compound	space group	case	theory	remark	density of states within about 0.4 eV of the Fermi level [states/eV per atom]
scandium zinc silicide Sc2Zn3Si	Fmmm, no. 69	neutral Zn vacancy (VZn) (site 2 of 2), 36-atom supercell	rev-vdW-DF2	-	0.554
intermetallic Ba2CaAu	P4/mmm, no. 123	Cu incorporated on the Au sublattice (CuAu), site fraction 1/8	optB88-vdW	-	1.015
intermetallic Ag12AlGa5	P-62m, no. 189	-	HSE12s	-	0.278
niobium carbide NbC	P-6m2, no. 187	-	PBEsol	-	0.750
yttrium iridium aluminum boride YIr3AlB	P6_3/mmc, no. 194	-	LDA	-	0.465
cadmium tin telluride CdSn2Te3	I4/mmm, no. 139	neutral Sn vacancy (VSn), 30-atom supercell	rev-vdW-DF2	-	0.308
gold indium bismuth antimonide Au3In3BiSb2	P3m1, no. 156	Pt incorporated on the Au sublattice (PtAu) (next to 4 In and 4 Sb), site fraction 1/12	optB88-vdW	doubtful	0.426
Nb3Al5	P4/mmm	Ga substituting for Al (next to 6 Al and 6 Nb), 1 in 20	PBEsol	-	0.451
intermetallic HfRh2Zn	Fm-3m, no. 225	neutral Zn vacancy (VZn), 32-atom supercell	PBEsol	-	0.243
ScPd5Te	P4/mmm	Br substituting for Te, 1 in 4	HSE06	-	0.289
vanadium phosphide V2P	Pnma, no. 62	-	PBEsol	-	0.814
intermetallic SrCuBi	P-6m2, no. 187	Sb incorporated on the Bi sublattice (SbBi), site fraction 1/8	PBEsol+SOC	-	0.300
L10 RhV	-	W incorporated on the vanadium sublattice (W_V), site fraction 1/16	HISS	-	0.688
MgPd4Zn3	P4/mmm	neutral Pd-on-Zn antisite (site 2 of 3), 32-atom cell	PBEsol	-	0.217
K2MgCoH6	P-3	neutral H vacancy, 30-atom cell	HSE06	-	0.183
TiCuAl5	R3m	Sn substituting for Al (site 4 of 5), 1 in 20	PBEsol	-	0.593